First-principles data

formula  functional  d(B–I) of the new bond in the first product [Å]  MBO(B–I) for the new bond in the first product  Hirshfeld partial charge on the B atom of the first product [e]
BCl3 + AlI3 → BCl2I + AlClI2 (gas-phase ligand exchange)  ωB97X-D3(BJ)  2.11  1.32  0.11